Calculated properties

Formula & Case & Theory & Remark & Valence-band maximum (VBM) of the upper half-slab on the absolute vacuum scale [eV] & E_LUMO − E_vac for the upper half of the slab [eV] \\
\hline
a rearranged form of bare monoclinic HfO2(001), after replacing 0.9 O per nm² by 2 F each & 1.05 nm² cell & r2SCAN+rVV10 & a rebuilt layer, which a real surface needn't reach & -7.89 & -3.05 \\
β-Si₃N₄(0001) with 6.0 NH₂ and 6.0 NH per nm², after adsorbing 5.3 HCl per nm² & 1.50 nm² cell & r2SCAN+rVV10 & - & -5.72 & -0.85 \\
initially clean AlN(101̄0) after adsorption of 4.3 H atoms per nm² & 0.93 nm² cell & HSE06//r2SCAN+rVV10 & - & -6.76 & -2.20 \\
a rearranged form of bare β-Ga2O3(010), after adsorbing 5.1 HBr per nm² & 1.37 nm² cell & r2SCAN+rVV10 & a rebuilt layer, which a real surface needn't reach & -7.31 & -3.88 \\
reconstruction of the fluorinated rutile TiO₂ (110) facet with terminally bound and bridging F atoms, after HF adsorption (1.7 molecules nm⁻²) & 1.15 nm² cell & r2SCAN+rVV10 & a rebuilt layer, which a real surface needn't reach; sensitive to the slab's thickness & -8.76 & -5.72 \\
Si(110) bearing one H per top Si atom, following adsorption of 6.4 H per nm² & 1.25 nm² cell & HSE06//r2SCAN+rVV10 & a rebuilt layer, which a real surface needn't reach; r2SCAN+rVV10 missed its lab check on level shifts & -5.14 & -3.41 \\
initially bare amorphous InGaZnO₄ slab with 1.7 O/nm² removed and 2 Cl added in place of each & 1.16 nm² cell & r2SCAN+rVV10 & one patch of a glass that a learned potential made & -7.46 & -5.69 \\